{"compound": "Cu2Au", "space_group": "P63/mmc", "system": "Ag_Au center, 25% Ag substitution", "method": "r2SCAN+SOC", "density of states N(E) averaged over approximately E_F ± 0.4 eV [states/eV per atom]": 0.304}
{"compound": "Co3Fe", "space_group": "R-3m", "method": "SevenNet-0 (machine-learned potential)", "atomic volume [Å3/atom]": 10}
{"compound": "chalcopyrite SnZnAs2", "system": "Ni_Zn center, substituted fraction x = 1/8", "method": "LDA", "remark": "doubtful: the moment doesn't fit the electron count, so bands are partly filled on this k-mesh", "net magnetic moment of the simulation cell (spin only) [Bohr magnetons]": 0.627, "maximum atom-resolved spin moment [Bohr magnetons]": 0.261}
{"compound": "MnFeGa", "space_group": "I4mm", "system": "neutral Fe-on-Mn antisite, 27-atom cell, from the pure elements", "method": "PBEsol", "remark": "doubtful: the cells may be in different spin or electronic states, so their differences needn't come from the stated change", "energy of formation [eV]": 0.0}
{"compound": "TaLaN2O", "space_group": "Pbcm", "method": "r2SCAN", "atomic volume [Å3/atom]": 13}
{"compound": "CrCdRbCl6", "space_group": "P312", "system": "Mn_Cr center, substituted fraction x = 1/6", "method": "r2SCAN", "net magnetic moment of the simulation cell (spin only) [Bohr magnetons]": 19, "maximum atom-resolved spin moment [Bohr magnetons]": 3.770}
{"compound": "CaH2F4", "space_group": "Fddd", "system": "(010) surface, 10.1 Å film", "method": "HSE06", "theoretical bandgap energy [eV]": 9.2}
{"compound": "beta-PtO2", "space_group": "Pnnm", "system": "(001) surface, 4.7 Å film", "method": "TASK", "work function [eV]": 5.2}
{"compound": "WGe2", "space_group": "I4/mmm", "system": "Pt_W center, substituted fraction x = 1/9", "method": "WC", "density of states N(E) averaged over approximately E_F ± 0.4 eV [states/eV per atom]": 0.283}
{"compound": "FeInCu2Se4", "space_group": "I-42m", "system": "(100) surface plane, d_slab = 14.1 Å", "method": "PBEsol", "work function [eV]": 4.7}
{"compound": "Al3NiTa2", "space_group": "R-3m", "system": "Au_Ni center, substituted fraction x = 1/4", "method": "r2SCAN+SOC", "density of states N(E) averaged over approximately E_F ± 0.4 eV [states/eV per atom]": 0.446}
{"compound": "B3PAsSb", "space_group": "Cm", "system": "(010) surface plane, d_slab = 3.4 Å", "method": "PBEsol", "surface energy per unit area [J m-2]": 1.2}
{"compound": "MgS2C2O6F6", "space_group": "R-3", "system": "2D form, thickness of 2 layers", "method": "vdW-DF2", "E_vac − E_VBM [eV]": 8.4}
{"compound": "Ni2YMgSi2", "space_group": "P-3m1", "system": "(10-10) surface plane, d_slab = 13.9 Å", "method": "PBEsol", "work function [eV]": 4.7}
{"compound": "TiS3", "space_group": "P21/m", "system": "Rh_S center (site 2 of 3), substituted fraction x = 1/24", "method": "mBEEF", "remark": "doubtful: it includes the strain energy of another functional's geometry", "energy of substitution [eV]": 1.7}
{"compound": "CuBiSeTe", "system": "neutral Se-on-Cu antisite in a sheet, 32-atom cell", "method": "PBEsol+D3", "remark": "doubtful: the moment doesn't fit the electron count, so bands are partly filled on this k-mesh", "net magnetic moment of the simulation cell (spin only) [Bohr magnetons]": 0.821, "maximum atom-resolved spin moment [Bohr magnetons]": 0.068}